{"compound": "Ta₆CrMo₅", "space_group": "No. 71", "method": "PBEsol", "DOS near EF (about ±0.4 eV) [states/eV per atom]": 0.792}
{"compound": "TiNiAl₄", "space_group": "No. 2", "method": "PBEsol", "DOS near EF (about ±0.4 eV) [states/eV per atom]": 0.530, "configurational energy (F222 ordering taken as zero) [meV per atom]": -94.07}
{"compound": "BaCaMn₈As₄", "space_group": "No. 10", "method": "r2SCAN+rVV10", "remark": "doubtful: the cells may be in different spin or electronic states, so their differences needn't come from the stated change", "DOS near EF (about ±0.4 eV) [states/eV per atom]": 0.411, "electron spin polarization in an energy window around EF [%]": -41.34, "largest local magnetic moment (spin contribution) [Bohr magnetons]": 4.104}
{"compound": "CoNi5S8", "space_group": "F-43m", "method": "PBEsol", "DOS near EF (about ±0.4 eV) [states/eV per atom]": 0.576}